Simulation summary

Task: estimate the r2SCAN+D3(BJ) result for Al1 Ga2 N3 [P3m1] (+3% uniaxial strain along [11-20], other dimensions held).
Answer: effective mass of electrons 0.20 m₀